We ran Ziman's formula (on r2SCAN's electron-phonon coupling, with PBEsol's spin-orbit correction) on Ta2AlC MAX phase in P63/mmc and found that its rise of the phonon-limited resistivity with temperature at 300 K in r2SCAN, with any correction for spin-orbit coupling is 0.410 % per K.
We ran Ziman's formula (on r2SCAN's electron-phonon coupling, with PBEsol's spin-orbit correction) on orthorhombic Mg-Ni-Sn compound MgNi<sub>2</sub>Sn<sub>2</sub> in Pmmn and found that its rise of the phonon-limited resistivity with temperature at 300 K in r2SCAN, with any correction for spin-orbit coupling is 0.355 % per K.
When ThMg16Al12 in I-43m is calculated with Ziman's formula (on r2SCAN's electron-phonon coupling, with PBEsol's spin-orbit correction), the rise of the phonon-limited resistivity with temperature at 300 K in r2SCAN, with any correction for spin-orbit coupling is 0.375 % per K.
When trigonal HfTa<sub>3</sub>C<sub>2</sub> (hafnium tantalum carbide) in P-3m1 (spin-orbit: if heavy) is calculated with Ziman's formula (on r2SCAN's electron-phonon coupling, with PBEsol's spin-orbit correction), the rise of the phonon-limited resistivity with temperature at 300 K in r2SCAN, with any correction for spin-orbit coupling is 0.364 % per K.
We ran Ziman's formula (on r2SCAN's electron-phonon coupling, with PBEsol's spin-orbit correction) on W2NiB2 in Immm and found that its rise of the phonon-limited resistivity with temperature at 300 K in r2SCAN, with any correction for spin-orbit coupling is 0.417 % per K.
We ran Ziman's formula (on r2SCAN's electron-phonon coupling, with PBEsol's spin-orbit correction) on hexagonal La-Pt compound LaPt<sub>5</sub> in P6/mmm and found that its rise of the phonon-limited resistivity with temperature at 300 K in r2SCAN, with any correction for spin-orbit coupling is 0.345 % per K.
We ran Ziman's formula (on r2SCAN's electron-phonon coupling, with PBEsol's spin-orbit correction) on hexagonal Hf<sub>5</sub>CuSb<sub>3</sub> (hafnium copper antimonide) in P6<sub>3</sub>/mcm and found that its rise of the phonon-limited resistivity with temperature at 300 K in r2SCAN, with any correction for spin-orbit coupling is 0.349 % per K.
When tetragonal La<sub>4</sub>GeTe<sub>3</sub> in I4/mmm is calculated with Ziman's formula (on r2SCAN's electron-phonon coupling, with PBEsol's spin-orbit correction), the rise of the phonon-limited resistivity with temperature at 300 K in r2SCAN, with any correction for spin-orbit coupling is 0.347 % per K.